Simulation summary

Be₃In₂O₄ (P4₂/nnm)
functional: r²SCAN
formation energy: -2.04 eV atom⁻¹

V₃Sb₂ (Pna2₁)
functional: r²SCAN+rVV10
crystallographic density D_x: 7.21 g cm⁻³
cohesive energy per atom: 4.32 eV atom⁻¹
DOS at the Fermi level: 0.378 per eV per atom
lab value: V3Sb2 (Fe3Sn2 type, R-3m): density 7.27 g/cm³ (X-ray density, X-ray diffraction)

Sr3ScMoO6 (R-3c)
functional: r²SCAN
volume: 14.1 Å³ per atom

CmOI (Pmmn)
functional: r²SCAN+rVV10
crystallographic density D_x: 7.61 g cm⁻³
E_compound − E_competing phases: 162 meV/atom
cohesive energy per atom: 5.53 eV atom⁻¹

Nb2MoSi2 (P4/mbm)
functional: r²SCAN
volume: 15.3 Å³ per atom

Na₇LiCa₈As₈ (F-43m)
functional: HSE
bandgap calculated with spin–orbit coupling (SOC): 2.30 eV
crystallographic density D_x: 2.75 g cm⁻³
E_compound − E_competing phases: 25 meV/atom

TaWMn₃Si (P6₃mc), double counting: fixed, bands: r2scan, kelvin: 600
functional: r²SCAN+DMFT at 600 K with a fixed double counting
spectral weight on magnetic ions normalised to the total at the poorer edge of the DMFT energy gap, assigned 0 if there is no gap or a broad band sets it: 0.00 %

Ba₆AuScHf₂Ti₂O₁₈ (I4/mmm)
functional: r²SCAN
bulk modulus K: 162 GPa

Y3BiO6 (Ia-3)
functional: r²SCAN+rVV10
theoretical energy band gap: 2.78 eV

CsRbKAuPb3Sn (P21/m), (110) surface
functional: r²SCAN+rVV10
surface energy: 0.27 J m⁻²

perovskite ErScO₃
functional: HSE
formation energy: -3.72 eV atom⁻¹

BaMnSb₂(103) (I4/mmm)
functional: r²SCAN
surface energy: 0.54 J m⁻²

TaNb₂N₅ (Cmc2₁)
functional: r²SCANh
total magnetic moment per atom: 0.00 Bohr magnetons per atom

Na2RuF6 (P42/mnm)
functional: r²SCAN
transport spin polarization for the optimal current direction: 0.00 %
maximum altermagnetic spin splitting: 0.00 eV
average altermagnetic (AM) splitting of opposite-spin bands: 0.000 eV
energy by which the lowest altermagnetic ordering is favored over its best non-AM competitor: -0.3 meV per magnetic atom

KV₃Te₃ (P2₁/m), ISPIN = 1
functional: r²SCAN+rVV10
volume: 25.1 Å³ per atom

ZnRh2SnO6 (Cm), no spin
functional: r²SCAN+rVV10
crystallographic density D_x: 7.14 g cm⁻³
cohesive energy per atom: 4.74 eV atom⁻¹

PO₂F (P2₁2₁2₁)
functional: derived from diffusion Monte Carlo on cohesion (with LDA's fixed nodes) and from the RPA on formation and cohesion (on r²SCAN's orbitals)
RPA underestimate of E_coh: 0.32 eV atom⁻¹

Y₂PtZrO₆ (Cm)
functional: r²SCAN
crystallographic density D_x: 6.88 g cm⁻³
E_compound − E_competing phases: 125 meV/atom
cohesive energy per atom: 6.75 eV atom⁻¹

Sc₂CrFeC₄ (P-6m2)
functional: r²SCAN
formation energy: -0.32 eV atom⁻¹

V5Mn2Zn3 (Pmm2)
functional: r²SCAN
crystallographic density D_x: 6.86 g cm⁻³
E_compound − E_competing phases: 27 meV/atom
DOS at the Fermi level: 0.55 per eV per atom

Ag2PtHfO5 (P-1)
functional: r²SCAN
formation energy: -1.46 eV atom⁻¹

Sr₂Nb₂O₅ (I4/mmm)
functional: r²SCAN
total magnetic moment per atom: 0.00 Bohr magnetons per atom

Cs2RbNbSe4 (Pnma)
functional: HSEsol
formation energy: -1.28 eV atom⁻¹

Cu₂NbO₃ (Pc)
functional: r²SCAN
formation energy: -1.78 eV atom⁻¹